crystal, space group, system, theory, lattice constant a [Å], lattice constant b [Å], lattice constant c [Å], density [g/cm³], mean distance to the nearest neighbour [Å], shortest distance from Se to its first shell of neighbours [Å]
SeS₂ (selenium disulphide), C2, at 4 GPa, PBE+D3(BJ), 6.597, 3.862, 9.421, 3.960, 2.151, 2.299